Calculated properties

Within r²SCAN, Ca1 In2 Mg2 Ni1 in #63 is found to have an enthalpy of formation of -0.28 eV/atom.
Cs2 Si1 Te4 Zn1 in #44 was studied in HSE06, where its calculated smallest direct gap equals 2.13 eV.
TiSF in Pmmn was studied in rev-vdW-DF2, where its volume equals 16.1 Å^3/atom.
Within HSE06, Bi1 Cu1 Se2 in #166 is found to have an enthalpy of formation of -0.25 eV/atom. As measured, Bi1 Cu1 Se2 (phase not stated) has a formation enthalpy of -105.9 kJ/mol (298 K, EMF).